Computed values

Calculations on GaSr$_3$ (Fm$\bar{3}$m) with SevenNet-l3i5 (machine-learned potential) (remark: without LO-TO splitting) yield a maximum zone-center phonon frequency (no LO-TO splitting) of 102 cm-1. With optB88-vdW, we obtain for Mo$_2$WC$_3$ (P$\bar{6}$m2) (+2% uniaxial strain along [1-100], other dimensions held) a density of states within about 0.2 eV of the Fermi energy of 0.207 states/eV per atom. Calculations on α-trizinc divanadate with DFT-r2SCAN yield a highest spin magnetic moment among all atomic sites of 0.000 μ_B. Calculations on InNa$_2$Cl$_3$ (P$\bar{3}$m1) with DFT-PBEsol (remark: doubtful) yield a harmonic average of the effective mass of holes over crystal directions of 2.843 m_0.